Calculated properties

Within r2SCAN+rVV10, the reaction OH* + OctPO3H2 → C8H18O3P* + H2O (with further changes of bonds; OctPO3H2 = octylphosphonic acid) on amorphous HfO₂ with 6.7 OH/nm² (2.39 nm² periodic slab model) (remark: not checked against measurements; one patch of a glass that a learned potential made; other bonds change too) is found to have a reaction energy to the fully separated products, referenced to the separated reactants of -2.58 eV.

The reaction N-H* + HfCp(NMe2)3 → N-Hf(NMe2)3* + CpH (HfCp(NMe2)3 = (cyclopentadienyl)tris(dimethylamido)hafnium) on NH₂-covered SiO₂(101) in the α-cristobalite phase with an areal density of 4.9 NH₂/nm² (1.63 nm² periodic slab model) was studied in ωB97M-V//r2SCAN+rVV10 (remark: not checked against measurements; the slab has a lower form; the surface is metastable, as it has a lower form), where its reaction energy to the adsorbed products, relative to the separated reactants equals -0.33 eV, its reaction energy to the fully separated products, referenced to the separated reactants equals 0.14 eV and its reaction energy for desorption of the gaseous product equals 0.48 eV.

Within rev-vdW-DF2//r2SCAN+rVV10, the reaction RuCp2 → C10H9Ru* + H* (by C-H scission, with the H going to the surface's O; RuCp2 = bis(cyclopentadienyl)ruthenium) on W(110), with half a layer of O in threefold hollows (2×1) (1.13 nm² cell) (remark: not checked against measurements) is found to have a reaction energy to the adsorbed products, relative to the separated reactants of -0.28 eV.

The reaction 4 PC8H18O3* → P2C16H34O5* + PC8H19O3* + PC8H17O3* + H2O* at a full inhibitor layer of octylphosphonic acid (bound by OctPO3H2 → PC8H18O3* + ½ H2; 5.0 per nm²) on clean TiN(100) (1.78 nm² periodic slab model) was studied in rev-vdW-DF2//r2SCAN+rVV10 (remark: r2SCAN+rVV10 missed its lab check on layers' densities and losses; other bonds change too; the products may lie far above their lowest places), where its ΔE_rxn to the adsorbed products equals 1.31 eV.

The reaction MoOCl4 → MoOCl3* + Cl* on clean Ru(10-10) surface (0.92 nm² periodic slab model) was studied in rev-vdW-DF2//r2SCAN+rVV10 (remark: not checked against measurements; its electronic state is in doubt; other bonds change too; r2SCAN+rVV10's magnetism here may be an artefact), where its reaction energy with the products still adsorbed and the surface annealed, referenced to the separated reactants equals -6.70 eV.

Within RPBE//r2SCAN+rVV10, the reaction C4H7O2* + H2O → nPrCOOH + OH* at a full inhibitor layer of butanoic acid (bound by nPrCOOH → C4H7O2* + ½ H2; 6.1 per nm²) on clean Cu(111) surface (1.48 nm² periodic slab model) (remark: r2SCAN+rVV10 missed its lab check on layers' densities and losses) is found to have a reaction energy to the adsorbed products, relative to the separated reactants of -0.26 eV, a reaction energy to the fully separated products, referenced to the separated reactants of -0.97 eV, a reaction energy from the separated reactants to the separated products, with the surface annealed of -1.77 eV and a reaction energy for desorption of the gaseous product of -0.71 eV.

Within rev-vdW-DF2//r2SCAN+rVV10, the reaction Ru(dmpd)2 → Ru(dmpd)* + dmpd* (Ru(dmpd)2 = bis(2,4-dimethylpentadienyl)ruthenium) on clean Pt(111) surface (1.07 nm² periodic slab model) (remark: not checked against measurements; its electronic state is in doubt) is found to have a reaction energy to the adsorbed products, relative to the separated reactants of -3.06 eV.

The reaction Hf(NMe2)4 → Hf(NMe2)3* + NMe2* (Hf(NMe2)4 = tetrakis(dimethylamido)hafnium) at a full inhibitor layer of butylphosphonic acid (bound by BuPO3H2 + OH* → PC4H10O3* + H2O; 3.4 per nm²), less one molecule per cell, on amorphous MoO₃ surface bearing 4.1 OH groups per square nanometer, a model of the native oxide on Mo metal (1.46 nm² periodic slab model) was studied in rev-vdW-DF2//r2SCAN+rVV10 (remark: not checked against measurements; a structure isn't fully relaxed; one patch of a glass that a learned potential made; other bonds change too; the reference layer relaxed to a lower form), where its reaction energy to the adsorbed products, relative to the separated reactants equals -1.93 eV.